crystal & system & theory & remark & ¹¹⁵In Fermi contact hyperfine coupling [MHz] & A_min(¹¹⁵In) (hyperfine principal value of smallest magnitude) [MHz] & principal hyperfine parameter A_ii of ¹¹⁵In (second largest in magnitude) [MHz] & strongest principal hyperfine coupling to the indium-115 nucleus [MHz] \\
\hline
amorphous InGaZnO4 of low density (5.24 g/cm³) & In atom (neighbours O at 2.09, 2.15, 2.17 and 2.19 Å; nearest metal Zn at 2.91 Å; 2.23 Å from the defect) at an O vacancy (charge +1; the missing O was bonded to 1 In, 1 Ga and 1 Zn; nearest metals Ga at 1.7 Å, In at 2.2 Å, Zn at 3.0 Å, Zn at 3.4 Å and Zn at 3.8 Å) & r2SCAN & not checked against measurements; a learned potential made the glass; this method's Ga and In couplings were 30 to 70% too small in two measured radicals; the isotropic part lacks core polarization; this form is never the stable one in HSE06 & 497 & 456 & 461 & 574 \\